Relaxed structures from a DFT study of these cases:
- tricarbonyl(trimethylenemethane)ruthenium adsorbed on a full inhibitor layer of butanoic acid (bound by nPrCOOH → C4H7O2* + ½ H2; 6.1 per nm²) on bare Cu(111)
- the reaction Ru(tmm)(CO)3 → Ru(tmm)(CO)2* + CO* (Ru(tmm)(CO)3 = tricarbonyl(trimethylenemethane)ruthenium) at a full inhibitor layer of butanoic acid (bound by nPrCOOH → C4H7O2* + ½ H2; 6.1 per nm²) on bare Cu(111)
- the reaction Ru(tmm)(CO)3 → Ru(CO)3* + tmm* (Ru(tmm)(CO)3 = tricarbonyl(trimethylenemethane)ruthenium) at a full inhibitor layer of butanoic acid (bound by nPrCOOH → C4H7O2* + ½ H2; 6.1 per nm²) on bare Cu(111)
- the reaction [C4H7O2]* + Ru(tmm)(CO)3 → [C4H7O2]Ru(tmm)(CO)2* + CO (Ru(tmm)(CO)3 = tricarbonyl(trimethylenemethane)ruthenium) at a full inhibitor layer of butanoic acid (bound by nPrCOOH → C4H7O2* + ½ H2; 6.1 per nm²) on bare Cu(111)
- tricarbonyl(trimethylenemethane)ruthenium adsorbed on a full inhibitor layer of butanoic acid (bound by nPrCOOH → C4H7O2* + ½ H2; 6.1 per nm²), less one molecule per cell, on bare Cu(111)
- the reaction Ru(tmm)(CO)3 → Ru(tmm)(CO)2* + CO* (Ru(tmm)(CO)3 = tricarbonyl(trimethylenemethane)ruthenium) at a full inhibitor layer of butanoic acid (bound by nPrCOOH → C4H7O2* + ½ H2; 6.1 per nm²), less one molecule per cell, on bare Cu(111)
- the reaction Ru(tmm)(CO)3 → Ru(CO)3* + tmm* (Ru(tmm)(CO)3 = tricarbonyl(trimethylenemethane)ruthenium) at a full inhibitor layer of butanoic acid (bound by nPrCOOH → C4H7O2* + ½ H2; 6.1 per nm²), less one molecule per cell, on bare Cu(111)
- the reaction [C4H7O2]* + Ru(tmm)(CO)3 → [C4H7O2]Ru(tmm)(CO)2* + CO (Ru(tmm)(CO)3 = tricarbonyl(trimethylenemethane)ruthenium) at a full inhibitor layer of butanoic acid (bound by nPrCOOH → C4H7O2* + ½ H2; 6.1 per nm²), less one molecule per cell, on bare Cu(111)

They can include metastable forms and reference structures, such as a clean host or a free molecule. Learned potentials proposed many of the starting structures, and made any amorphous part.

A slab (C43Cu108H69O21Ru), relaxed in r2SCAN+rVV10 with the first 54 atoms held:
242
Lattice="13.0813 0 0 -6.5407 11.3288 0 0 0 32.5" pbc="T T F"
Cu 2.907 0 6
Cu 7.267 0 6
Cu 11.628 0 6
Cu 0.727 1.259 6
Cu 5.087 1.259 6
Cu 9.448 1.259 6
Cu -1.454 2.518 6
Cu 2.907 2.518 6
Cu 7.267 2.518 6
Cu 0.727 3.776 6
Cu 5.087 3.776 6
Cu 9.448 3.776 6
Cu -1.454 5.035 6
Cu 2.907 5.035 6
Cu 7.267 5.035 6
Cu -3.634 6.294 6
Cu 0.727 6.294 6
Cu 5.087 6.294 6
Cu -1.454 7.553 6
Cu 2.907 7.553 6
Cu 7.267 7.553 6
Cu -3.634 8.811 6
Cu 0.727 8.811 6
Cu 5.087 8.811 6
Cu -5.814 10.07 6
Cu -1.453 10.07 6
Cu 2.907 10.07 6
Cu 1.454 0 8.056
Cu 5.814 0 8.056
Cu 10.174 0 8.056
Cu -0.727 1.259 8.056
Cu 3.634 1.259 8.056
Cu 7.994 1.259 8.056
Cu 1.454 2.518 8.056
Cu 5.814 2.518 8.056
Cu 10.174 2.518 8.056
Cu -0.727 3.776 8.056
Cu 3.634 3.776 8.056
Cu 7.994 3.776 8.056
Cu -2.907 5.035 8.056
Cu 1.454 5.035 8.056
Cu 5.814 5.035 8.056
Cu -0.727 6.294 8.056
Cu 3.634 6.294 8.056
Cu 7.994 6.294 8.056
Cu -2.907 7.553 8.056
Cu 1.454 7.553 8.056
Cu 5.814 7.553 8.056
Cu -5.087 8.811 8.056
Cu -0.727 8.811 8.056
Cu 3.634 8.811 8.056
Cu -2.907 10.07 8.056
Cu 1.454 10.07 8.056
Cu 5.814 10.07 8.056
Cu 6.525 1.228 10.106
Cu 10.865 1.237 10.084
Cu 2.175 1.25 10.107
Cu 0.003 2.517 10.071
Cu 4.34 2.507 10.142
Cu 8.722 2.519 10.091
Cu 6.515 3.772 10.097
Cu 10.902 3.755 10.084
Cu -0.004 5.032 10.144
Cu 4.335 4.989 10.124
Cu 8.708 5.027 10.125
Cu -2.191 6.283 10.106
Cu 2.177 6.289 10.15
Cu 6.552 6.273 10.117
Cu 0.002 7.527 10.096
Cu 4.344 7.513 10.077
Cu 8.704 7.544 10.146
Cu -2.209 8.793 10.078
Cu 2.195 8.788 10.114
Cu 6.546 8.791 10.093
Cu 4.335 10.049 10.08
Cu -4.386 10.063 10.136
Cu 0.01 10.07 10.106
Cu -2.185 11.292 10.08
Cu 6.529 11.296 10.085
Cu 2.165 3.759 10.159
Cu 2.161 11.308 10.154
Cu 7.255 2.492 12.042
Cu 11.619 2.456 12.042
Cu 5.081 8.775 12.03
Cu 0.723 1.207 12.058
Cu 5.097 1.212 12.103
Cu 9.462 3.756 12.122
Cu -1.48 5.009 12.126
Cu 5.076 6.249 12.064
Cu -1.453 7.523 12.085
Cu -3.67 8.836 12.149
Cu 0.782 8.808 12.071
Cu -1.415 10.01 12.069
Cu -3.637 11.31 12.108
Cu 5.03 11.266 12.061
Cu 9.415 1.271 12.154
Cu 2.84 2.499 12.219
Cu 5.081 3.724 12.211
Cu 0.675 3.774 12.172
Cu 2.905 5.02 12.171
Cu 7.262 4.988 12.163
Cu -3.649 6.331 12.153
Cu 0.709 6.313 12.201
Cu 7.201 7.523 12.181
Cu 2.94 7.556 12.209
Cu 2.901 10.067 12.195
Cu 7.203 10.064 12.2
Cu 0.707 11.318 12.267
O -0.565 1.538 13.683
O 4.129 0.42 13.76
O -1.193 8.718 13.769
O 10.551 4.248 13.872
O 9.116 1.579 14.067
O 7.346 4.617 14.097
O 2.751 5.112 14.093
O -3.409 6.287 14.129
O 6.99 7.686 14.126
O 3.549 7.833 14.106
O -3.372 9.038 14.121
O 0.373 3.502 14.155
O 5.344 3.611 14.189
O 0.848 6.307 14.171
O 7.041 9.931 14.193
O 3.29 10.058 14.159
O 7.282 0.299 14.289
O 2.795 2.137 14.257
C -0.054 2.39 14.509
C -2.214 8.836 14.539
C 3.607 1.258 14.594
C -2.996 5.202 14.591
C 6.379 4.096 14.721
C 1.802 5.667 14.705
C 7.154 8.789 14.722
C 3.615 8.957 14.682
C 8.25 0.956 14.755
H 11.427 0.605 15.791
H 5.105 1.659 15.901
C 0.001 1.942 15.933
H 0.718 1.119 15.952
C 4.14 1.151 15.992
H -0.017 7.857 15.981
C -1.983 8.698 16.015
H -0.042 9.587 16
C 10.104 5.017 16.081
C 4.133 8.972 16.098
H 4.392 0.108 16.188
C 8.506 1.011 16.248
H 10.982 2.238 16.172
C 6.509 4.07 16.227
H -0.942 4.355 16.166
C 1.797 5.512 16.206
H 7.454 5.977 16.182
H 8.407 8.025 16.204
H 4.789 8.109 16.213
C 7.537 8.687 16.182
H 4.725 9.879 16.245
H 9.689 4.033 16.315
H 3.734 4.639 16.336
H -1.118 6.074 16.295
H -2.469 7.76 16.308
H -4.458 10.515 16.308
H 9.318 0.292 16.396
C 11.715 1.463 16.404
H 1.267 4.572 16.395
C -0.526 8.709 16.436
H 8.953 1.984 16.462
H 7.384 3.458 16.462
H 9.466 5.776 16.536
H -2.554 9.483 16.52
H 0.396 2.741 16.563
C -1.556 5.129 16.624
H 3.723 6.359 16.573
H 5.632 3.594 16.666
H 5.796 6.035 16.707
H 1.192 6.303 16.655
H 6.747 8.151 16.713
C 3.181 5.445 16.822
C 6.723 5.464 16.806
H -6.132 10.638 16.782
H 3.053 2.782 16.859
C -5.249 10.003 16.863
H 2.413 8.017 16.964
H 2.358 9.758 17.041
H 0.365 11.105 16.982
H 6.598 1.484 17.087
C 3.331 1.76 17.123
C 3.027 8.901 17.148
C 7.373 0.732 17.214
H 2.395 1.21 17.242
C 11.679 1.139 17.888
C -0.407 8.694 17.953
C -1.527 5.029 18.14
H 12.396 0.36 18.157
H 10.689 0.799 18.198
C 3.117 5.254 18.329
C 7.166 5.423 18.26
H 0.631 8.712 18.286
C -4.87 9.821 18.326
C 4.106 1.724 18.436
H 5.014 2.329 18.385
H 8.116 4.891 18.368
H -0.877 7.801 18.374
H -3.993 9.175 18.433
H -0.908 9.563 18.394
H -1.158 2.016 18.487
H -1.906 4.062 18.478
H -0.511 5.157 18.524
C 3.62 8.855 18.549
H 2.607 4.321 18.585
H -2.154 5.798 18.6
H 4.411 0.701 18.68
C 7.847 0.754 18.662
H 7.299 6.429 18.666
H 4.275 7.986 18.665
H 4.22 9.745 18.749
H 4.111 5.221 18.78
H 2.564 6.07 18.806
H -4.636 10.775 18.807
H 8.309 1.714 18.912
H 6.434 4.907 18.888
H 7.394 9.36 18.888
H 2.046 11.301 18.854
H 3.511 2.104 19.267
H 2.848 8.792 19.319
H 7.015 0.598 19.352
H 1.266 1.733 19.479
H 0.461 3.383 19.468
C 0.898 2.579 20.046
O 10.105 3.175 20.882
O 5.674 10.442 20.963
C 11.093 2.728 21.249
C 12.398 0.194 21.292
C 1.489 2.886 21.311
H 0.389 4.745 21.502
H 2.305 0.892 21.554
Ru -0.319 1.993 21.827
C 0.823 3.915 22.047
C 1.9 1.751 22.075
H 2.247 1.901 23.09
H 1.14 4.123 23.061
C -0.791 1.783 23.671
O 12.035 1.674 24.781

A slab (C43Cu108H69O21Ru), relaxed in r2SCAN+rVV10 with the first 54 atoms held:
242
Lattice="13.0813 0 0 -6.5407 11.3288 0 0 0 32.5" pbc="T T F"
Cu 2.907 0 6
Cu 7.267 0 6
Cu 11.628 0 6
Cu 0.727 1.259 6
Cu 5.087 1.259 6
Cu 9.448 1.259 6
Cu -1.454 2.518 6
Cu 2.907 2.518 6
Cu 7.267 2.518 6
Cu 0.727 3.776 6
Cu 5.087 3.776 6
Cu 9.448 3.776 6
Cu -1.454 5.035 6
Cu 2.907 5.035 6
Cu 7.267 5.035 6
Cu -3.634 6.294 6
Cu 0.727 6.294 6
Cu 5.087 6.294 6
Cu -1.454 7.553 6
Cu 2.907 7.553 6
Cu 7.267 7.553 6
Cu -3.634 8.811 6
Cu 0.727 8.811 6
Cu 5.087 8.811 6
Cu -5.814 10.07 6
Cu -1.453 10.07 6
Cu 2.907 10.07 6
Cu 1.454 0 8.056
Cu 5.814 0 8.056
Cu 10.174 0 8.056
Cu -0.727 1.259 8.056
Cu 3.634 1.259 8.056
Cu 7.994 1.259 8.056
Cu 1.454 2.518 8.056
Cu 5.814 2.518 8.056
Cu 10.174 2.518 8.056
Cu -0.727 3.776 8.056
Cu 3.634 3.776 8.056
Cu 7.994 3.776 8.056
Cu -2.907 5.035 8.056
Cu 1.454 5.035 8.056
Cu 5.814 5.035 8.056
Cu -0.727 6.294 8.056
Cu 3.634 6.294 8.056
Cu 7.994 6.294 8.056
Cu -2.907 7.553 8.056
Cu 1.454 7.553 8.056
Cu 5.814 7.553 8.056
Cu -5.087 8.811 8.056
Cu -0.727 8.811 8.056
Cu 3.634 8.811 8.056
Cu -2.907 10.07 8.056
Cu 1.454 10.07 8.056
Cu 5.814 10.07 8.056
Cu 6.522 1.242 10.114
Cu 10.871 1.244 10.081
Cu 2.171 1.253 10.116
Cu 0 2.517 10.079
Cu 4.337 2.506 10.145
Cu 8.715 2.537 10.097
Cu 6.525 3.758 10.129
Cu 10.898 3.752 10.087
Cu 0.016 5.029 10.116
Cu 4.34 4.988 10.124
Cu 8.709 5.026 10.139
Cu -2.197 6.289 10.093
Cu 2.187 6.289 10.148
Cu 6.553 6.275 10.113
Cu -0.001 7.523 10.089
Cu 4.349 7.517 10.076
Cu -2.215 8.789 10.073
Cu 2.192 8.789 10.107
Cu 6.548 8.792 10.098
Cu 4.339 10.049 10.077
Cu -4.384 10.062 10.14
Cu -0.001 10.061 10.088
Cu -2.19 11.295 10.081
Cu 2.154 11.308 10.125
Cu 6.533 11.299 10.089
Cu 2.169 3.759 10.17
Cu 8.703 7.538 10.157
Cu 5.085 8.783 12.035
Cu 0.698 1.22 12.078
Cu 5.076 1.204 12.106
Cu 9.437 1.26 12.097
Cu 7.269 2.476 12.109
Cu 11.611 2.467 12.074
Cu -1.447 5.035 12.061
Cu 5.079 6.255 12.059
Cu -1.449 7.522 12.086
Cu 0.777 8.79 12.061
Cu -1.441 10 12.054
Cu -3.651 11.317 12.124
Cu 5.032 11.281 12.059
Cu 2.823 2.504 12.235
Cu 5.082 3.717 12.208
Cu 0.662 3.776 12.178
Cu 9.506 3.794 12.159
Cu 2.912 5.022 12.184
Cu 7.259 5.013 12.159
Cu -3.623 6.317 12.172
Cu 0.723 6.311 12.183
Cu 7.211 7.541 12.192
Cu 2.945 7.568 12.196
Cu -3.674 8.832 12.154
Cu 2.89 10.085 12.168
Cu 7.2 10.085 12.204
Cu 0.668 11.259 12.198
O 4.112 0.44 13.785
O -0.744 1.618 13.803
O 8.348 1.911 13.773
O -1.178 8.73 13.76
O 0.313 3.553 14.15
O 10.166 4.045 14.054
O 7.218 4.85 14.105
O 2.769 5.16 14.112
O -3.305 6.253 14.121
O 0.873 6.368 14.146
O 7.024 7.745 14.136
O 3.595 7.909 14.075
O -3.357 9.035 14.121
O 3.281 10.129 14.13
O 5.379 3.571 14.174
O 7.069 9.989 14.199
O 7.163 0.091 14.277
O 2.799 2.174 14.276
C -2.194 8.856 14.535
C 7.924 1.02 14.605
C 3.612 1.295 14.614
C -0.136 2.459 14.557
C 3.647 9.037 14.647
C 6.334 4.196 14.716
C 9.984 5.138 14.667
C 1.822 5.742 14.702
C 7.186 8.848 14.73
H 0.768 1.206 15.933
H 5.127 1.713 15.91
H 9.342 0.455 15.996
C 4.162 1.205 16.01
C 8.495 1.15 15.993
C 0.082 2.055 15.984
H 0.057 8.037 15.967
C -1.953 8.765 16.013
C 4.208 9.069 16.044
H -0.069 9.765 15.994
H 8.93 2.148 16.069
H -0.963 4.413 16.131
H 4.844 9.953 16.137
H 4.41 0.163 16.219
C 6.469 4.152 16.222
C 10.094 5.115 16.169
C 1.799 5.645 16.206
H 7.461 6.032 16.225
H -1.093 6.138 16.22
H -4.638 8.094 16.21
H 4.832 8.183 16.164
C 7.569 8.749 16.19
H 11.501 0.738 16.287
H -2.391 7.811 16.329
H -4.449 10.592 16.31
H 7.336 3.517 16.436
H 1.23 4.735 16.425
H 3.715 4.731 16.385
C -0.496 8.859 16.428
H 0.605 2.859 16.503
H 9.659 4.184 16.544
H -2.56 9.533 16.499
H 11.133 2.415 16.6
C -1.528 5.213 16.606
H 9.523 5.948 16.583
H 1.217 6.474 16.615
H 3.735 6.456 16.604
C 11.902 1.65 16.737
H 5.591 3.672 16.656
H 5.8 6.122 16.734
H 6.784 8.207 16.721
C 6.711 5.526 16.831
C 3.169 5.555 16.848
H -6.114 10.691 16.825
H 3.078 2.849 16.851
C -5.222 10.064 16.877
H 2.48 8.22 17.001
H 2.504 9.965 17.01
H 6.703 1.515 17.122
C 3.355 1.831 17.134
C 3.137 9.084 17.13
H 0.648 11.172 17.097
C 7.573 0.86 17.167
H 2.419 1.285 17.263
C -0.362 8.845 17.944
C -1.398 5.138 18.118
C 12.183 1.459 18.221
C 7.138 5.45 18.289
H 0.677 8.938 18.266
C -4.804 9.869 18.328
H -0.18 0.655 18.399
H 5.021 2.435 18.405
H 8.076 4.899 18.398
H -0.354 5.195 18.434
C 3.069 5.383 18.356
H -0.756 7.916 18.366
H -3.927 9.219 18.404
H -0.921 9.671 18.396
C 8.283 1.069 18.496
C 4.12 1.819 18.452
H -1.815 4.202 18.496
C 3.77 9.063 18.514
H 9.132 0.389 18.602
H 8.668 2.09 18.582
H -0.471 2.37 18.649
H 2.511 4.474 18.607
H -1.944 5.954 18.603
H 4.378 8.163 18.649
H 4.433 0.803 18.713
H 7.287 6.446 18.713
H 4.425 9.928 18.656
H 11.273 1.229 18.777
H 4.053 5.31 18.825
H 2.544 6.229 18.81
H -4.559 10.816 18.815
H 6.39 4.938 18.901
H 7.474 9.4 18.904
H 7.61 0.896 19.338
H 3.504 2.193 19.271
H 3.017 9.079 19.306
O 1.358 1.518 20.766
O 10.096 3.218 20.752
H 1.299 5.262 20.759
H -0.411 5.935 20.772
C 0.687 2.257 21.327
C 11.083 3.31 21.324
C 0.366 5.39 21.293
Ru -0.367 3.519 22.302
C 0.384 5.414 22.722
H 2.296 4.397 22.845
H -1.706 5.979 22.864
C 1.34 4.543 23.332
C -0.904 5.43 23.343
C -0.831 2.341 23.735
H 1.332 4.431 24.409
H -0.966 5.34 24.42
O 11.984 1.665 24.618

A slab (C36Cu108H63O18), relaxed in r2SCAN+rVV10 with the first 54 atoms held:
225
Lattice="13.0813 0 0 -6.5407 11.3288 0 0 0 27.5" pbc="T T F"
Cu 2.907 0 6
Cu 7.267 0 6
Cu 11.628 0 6
Cu 0.727 1.259 6
Cu 5.087 1.259 6
Cu 9.448 1.259 6
Cu -1.454 2.518 6
Cu 2.907 2.518 6
Cu 7.267 2.518 6
Cu 0.727 3.776 6
Cu 5.087 3.776 6
Cu 9.448 3.776 6
Cu -1.454 5.035 6
Cu 2.907 5.035 6
Cu 7.267 5.035 6
Cu -3.634 6.294 6
Cu 0.727 6.294 6
Cu 5.087 6.294 6
Cu -1.454 7.553 6
Cu 2.907 7.553 6
Cu 7.267 7.553 6
Cu -3.634 8.811 6
Cu 0.727 8.811 6
Cu 5.087 8.811 6
Cu -5.814 10.07 6
Cu -1.453 10.07 6
Cu 2.907 10.07 6
Cu 1.454 0 8.055
Cu 5.814 0 8.055
Cu 10.174 0 8.055
Cu -0.727 1.259 8.055
Cu 3.634 1.259 8.055
Cu 7.994 1.259 8.055
Cu 1.454 2.518 8.055
Cu 5.814 2.518 8.055
Cu 10.174 2.518 8.055
Cu -0.727 3.776 8.055
Cu 3.634 3.776 8.055
Cu 7.994 3.776 8.055
Cu -2.907 5.035 8.055
Cu 1.454 5.035 8.055
Cu 5.814 5.035 8.055
Cu -0.727 6.294 8.055
Cu 3.634 6.294 8.055
Cu 7.994 6.294 8.055
Cu -2.907 7.553 8.055
Cu 1.454 7.553 8.055
Cu 5.814 7.553 8.055
Cu -5.087 8.811 8.055
Cu -0.727 8.811 8.055
Cu 3.634 8.811 8.055
Cu -2.907 10.07 8.055
Cu 1.454 10.07 8.055
Cu 5.814 10.07 8.055
Cu 2.177 1.238 10.133
Cu 6.558 1.235 10.127
Cu 10.892 1.219 10.118
Cu 0 2.495 10.076
Cu 4.34 2.502 10.088
Cu 8.713 2.494 10.128
Cu 6.535 3.736 10.074
Cu 10.905 3.744 10.126
Cu -0.009 5.011 10.143
Cu 4.327 5.031 10.085
Cu 8.685 5.017 10.077
Cu -2.194 6.243 10.093
Cu 2.182 6.298 10.136
Cu 6.527 6.291 10.073
Cu 0.005 7.537 10.064
Cu 8.713 7.536 10.128
Cu 4.34 7.569 10.102
Cu -2.199 8.808 10.088
Cu 2.183 8.811 10.104
Cu 6.531 8.81 10.107
Cu -0.014 10.083 10.131
Cu 4.362 10.089 10.066
Cu -2.2 11.283 10.122
Cu 2.173 11.32 10.126
Cu 6.518 11.284 10.12
Cu 2.183 3.757 10.159
Cu -4.379 10.048 10.17
Cu 5.114 1.214 12.048
Cu 5.04 3.771 12.044
Cu -1.451 7.495 12.003
Cu 0.719 1.188 12.053
Cu 9.454 1.283 12.149
Cu 11.622 2.478 12.088
Cu 0.74 3.739 12.139
Cu 9.409 3.761 12.087
Cu 7.194 5.026 12.058
Cu 9.411 6.248 12.113
Cu 0.698 6.318 12.117
Cu 5.025 6.349 12.056
Cu 7.204 7.531 12.121
Cu 0.736 8.803 12.069
Cu 5.084 8.883 12.074
Cu 2.944 10.116 12.081
Cu 2.949 2.482 12.222
Cu 7.221 2.5 12.187
Cu -1.458 4.998 12.233
Cu 2.898 5.06 12.191
Cu 2.894 7.594 12.22
Cu -3.598 8.742 12.174
Cu -1.429 10.03 12.202
Cu 7.273 10.037 12.204
Cu -3.638 11.294 12.189
Cu 0.758 11.295 12.274
O -0.52 1.533 13.661
O 5.892 4.718 13.715
O 4.209 9.842 13.696
O 9.112 5.005 13.786
O 0.741 6.327 14.044
O 3.133 0.072 14.147
O 9.469 1.335 14.098
O 3.673 2.247 14.123
O 0.702 3.354 14.098
O 2.704 5.228 14.143
O 7.097 7.575 14.073
O -3.113 8.204 14.056
O -1.173 9.329 14.088
O 6.921 2.798 14.191
O 3.071 7.992 14.228
O 7.274 9.811 14.176
O -1.798 4.805 14.276
O 1.136 11.317 14.275
C 0.131 2.306 14.456
C 6.298 3.823 14.542
C 3.726 9.004 14.546
C 3.692 1.088 14.643
C 10.084 4.845 14.614
C -2.015 8.541 14.597
C 1.666 5.717 14.657
C 7.323 8.659 14.685
C 8.562 0.743 14.757
H -1.327 6.876 15.639
H 5.407 1.451 15.822
H 6.041 11.227 15.757
C 4.478 0.885 15.92
H 11.338 1.095 15.856
C 0.235 1.887 15.892
H 5.356 6.094 15.932
C -1.688 7.876 15.914
H 1.261 1.528 16.033
C 5.963 4.041 15.988
H 7.068 5.87 16.049
C 4.011 9.302 15.993
H -1.8 11.157 15.964
H 4.922 3.719 16.1
H 8.792 4.062 16.071
C 9.669 4.713 16.056
C 1.435 5.568 16.136
H 5.099 9.363 16.084
C 8.559 1.046 16.243
H 0.443 5.114 16.228
H 8.258 7.605 16.242
C 7.661 8.515 16.155
H 0.294 8.607 16.195
H 3.662 10.32 16.184
C 12.31 0.821 16.269
H 8.086 2.031 16.314
H 2.529 3.775 16.341
H -3.748 9.841 16.272
C 6.12 5.489 16.428
H 9.305 5.702 16.361
H 0.145 2.788 16.513
H -2.62 7.735 16.468
H 9.592 1.201 16.563
H 6.574 3.373 16.601
H 1.352 6.57 16.559
H -5.267 10.596 16.624
H 11.073 3.235 16.673
H 3.457 5.202 16.701
H 3.78 7.31 16.728
H 6.73 8.301 16.695
C 2.478 4.742 16.846
C -0.645 8.586 16.755
C -4.695 9.683 16.792
H 6.791 0.057 16.926
H 2.349 8.294 16.879
H -0.934 9.631 16.884
C -2.349 4.217 17.013
H -1.48 4.879 16.969
C 3.436 8.312 16.987
H 1.669 10.389 16.999
H 3.436 2.345 17.109
C 7.851 0.077 17.169
C 3.737 1.301 17.189
H 2.816 0.719 17.279
C 12.228 0.62 17.771
C 6.056 5.622 17.942
H -0.251 6.881 18.055
C -0.473 7.949 18.128
H 5.029 11.13 18.072
H 0.137 0.393 18.203
H 11.806 1.527 18.262
C 2.201 4.587 18.329
H 5.102 5.263 18.339
H 6.178 6.658 18.264
C -4.474 9.448 18.28
C 4.576 1.117 18.444
H 5.464 1.752 18.415
C 10.214 4.131 18.441
H 6.848 5.034 18.416
C 3.804 8.64 18.427
H 9.372 3.437 18.516
H 1.213 4.089 18.499
H -3.896 8.535 18.452
H 4.914 0.082 18.552
C 8.058 0.468 18.627
H 4.888 8.703 18.557
H -1.385 8.051 18.722
H 0.34 8.42 18.688
H 3.375 9.596 18.739
H 7.679 1.474 18.824
H 2.951 3.978 18.837
H 9.874 5.108 18.797
H 2.134 5.551 18.842
H 7.655 9.328 18.806
H -3.935 10.273 18.751
H 9.121 0.471 18.887
Cu 0.299 2.383 19.062
H -2.087 3.784 19.128
H 3.437 7.875 19.114
H 4.007 1.379 19.339
H 1.007 11.112 19.308
